First-principles data

At the DFT (PBEsol) level, ZrNbN2 (R-3m) shows a density of states N(E) averaged over approximately EF ± 0.4 eV of 0.356 states/eV per atom.
At the DFT (PBE) level, RuFe2Pd (P4/mmm) (at 8 GPa) (remark: doubtful) shows a density of states N(E) averaged over approximately EF ± 0.4 eV of 1.255 states/eV per atom and a highest spin moment of any atom of 2.708 μB.
At the rSCAN level, Hf3ReS4Se4 (P3m1) (at 4 GPa) shows a density of states N(E) averaged over approximately EF ± 0.4 eV of 0.278 states/eV per atom, a spin polarisation near the Fermi level of 6.81 % and a highest spin moment of any atom of 0.337 μB.
According to PBE+D3(BJ), Pt4S3Se2Te3 (P3m1) has a density of states N(E) averaged over approximately EF ± 0.4 eV of 0.560 states/eV per atom.